Simulation summary

SrLaGe₃ in Cmcm, No. 63 by DFT-r2SCAN => nearest-neighbour Ge–Ge distance 2.50 Å, first-neighbor distance r(Sr–Ge) 3.17 Å, first-neighbor distance r(La–Ge) 3.33 Å